Computed values

tetragonal La₂AgAl₇ (P4̄m2) by OFR2 => theoretical band gap E_g 0.00 eV